[r2SCAN+rVV10] bismuth antimonate (BiSbO4) (space group Pnna): elongation of the equilibrium shape = 1.04, flatness of the equilibrium shape = 1.07, share of the equilibrium shape on its main form of face = 33 %, mean surface energy of the equilibrium shape = 1.16 J/m², formation energy of a 5 nm particle = -1.459 eV per atom, sphericity of the equilibrium shape = 0.91
[r2SCAN+rVV10] Hf2N (space group P42/mnm): elongation of the equilibrium shape = 1.05, flatness of the equilibrium shape = 1, share of the equilibrium shape on its main form of face = 47 %, mean surface energy of the equilibrium shape = 2.50 J/m², formation energy of a 5 nm particle = -1.104 eV per atom, sphericity of the equilibrium shape = 0.95
[DFT-r2SCAN] Sc3InS (space group Pnma): elongation of the equilibrium shape = 1.16, flatness of the equilibrium shape = 1.02, share of the equilibrium shape on its main form of face = 37 %, mean surface energy of the equilibrium shape = 1.129 J/m², formation energy of a 5 nm particle = -0.939 eV per atom, sphericity of the equilibrium shape = 0.93
[r2SCAN+rVV10] orthorhombic zirconium ruthenium phosphide: elongation of the equilibrium shape = 1.04, flatness of the equilibrium shape = 1.01, share of the equilibrium shape on its main form of face = 23 %, mean surface energy of the equilibrium shape = 2.324 J/m², formation energy of a 5 nm particle = -0.960 eV per atom, sphericity of the equilibrium shape = 0.96